{"formula": "Ta2O5", "sg": "Pmmn", "case": "(010) surface, 6.5 Å film", "xc": "DFT (PBEsol)", "ionization energy [eV]": 5.64}
{"formula": "B2 CoFe (110) surface", "case": "t_film = 8.0 Å", "xc": "DFT (PBE)", "surface energy [J/m²]": 2.32}
{"formula": "NiPt (10-10) surface", "sg": "R-3m", "case": "t_film = 6.2 Å", "xc": "DFT (PBEsol)", "density of states within about 0.2 eV of the Fermi level [states/eV per atom]": 1.671, "spin polarisation near the Fermi level [%]": -54.88, "largest spin moment on one atom [μB]": 0.840}
{"formula": "CsLi2Cl3 (110) surface", "sg": "Cmcm", "case": "t_film = 14.6 Å", "xc": "MACE-MPA-0+D3(BJ) (machine-learned potential)", "surface energy [J/m²]": 0.23}
{"formula": "Ga2AlSb3", "sg": "Cm", "xc": "DFT (PBEsol)", "formation energy [eV per atom]": -0.11}
{"formula": "W2MoSi6", "sg": "C2/m", "xc": "DFT (PBE)", "remark": "doubtful: it includes the strain energy of another functional's geometry", "formation energy [eV per atom]": -0.39}
{"formula": "hexagonal close-packed lutetium", "xc": "DFT (PBEsol)", "lattice constant a [Å]": 3.446, "lattice constant c [Å]": 5.353, "density [g/cm³]": 10.56, "mean distance to the nearest neighbour [Å]": 3.335, "shortest distance between two atoms [Å]": 3.335, "measured": "a = 3.516 Å, density = 9.842 g/cm³ (hcp, 298 K)"}
{"formula": "Sr6SnPbO2", "sg": "Fm-3m", "xc": "HSE06 hybrid DFT", "remark": "doubtful: it includes the strain energy of another functional's geometry", "energy of mixing from Sr3PbO and Sr3SnO in the Pm-3m structure [meV/atom]": 0.163}